Calculated properties

| crystal | system | theory | remark | result |
|---|---|---|---|---|
| clean C54-TiSi₂(001) | reaction Mo(MeCp)(CO)2(NO) → Mo(MeCp)(CO)2* + NO* (Mo(MeCp)(CO)2(NO) = dicarbonyl(methylcyclopentadienyl)(nitrosyl)molybdenum), 1.57 nm² supercell | RPBE//r2SCAN+rVV10 | r2SCAN+rVV10 missed its lab check on barriers; from a constrained structure, not a true saddle; the slab has a lower form | transition-state energy referenced to the reactants at infinite separation -1.57 eV |
| amorphous SiO₂ surface with an OH density of 4.1 nm⁻² | reaction OH* + BuNH2 → C4H10N* + H2O (BuNH2 = butylamine), 1.45 nm² supercell | r2SCAN+rVV10 | one patch of a glass that a learned potential made; the slab has a lower form | length of the new Si-N bond in the product 1.71 Å; length of the new H-O bond in the product 1.00 Å |
| gas-phase electron-impact dissociative ionization SbFCl₂ + e⁻ → Cl⁺ + SbFCl + 2e⁻ | - | B2GP-PLYP-D3(BJ)//ωB97X-D3(BJ) | not checked against measurements | 0 K thermochemical limit for the reaction 16.32 eV |
| amorphous Al2O3 | reaction Al-O + H2O → Al-OH + H-O of one molecule with one Al-O bond, at one 1.95 Å bond picked as typical, with the attacked Al bonded to 5 O, and the leaving O to 3 Al at angles of 98° and 121° to the bond | r2SCAN+rVV10 | not checked against measurements; a learned potential made the glass; other bonds change too; the search is unsure in glasses with a metal; includes a lasting rearrangement of the glass | pre-reaction complex (PRC) formation energy from the free gas molecule and the empty glass host -0.19 eV |